When the gas-phase dissociation CFCl3⁺ (in loosely held pieces) → CCl3 + F⁺ is calculated with ωB97M-V//ωB97X-D3(BJ) (remark: not checked against measurements), the reaction energy for dissociation at 0 K is 10.82 eV.
We ran LAK on Sc2RuSi2 (C2/m) (r2SCAN structure, axes b < c < a) and found that its ⟨vF⟩ is 2.51 ×10⁵ m/s.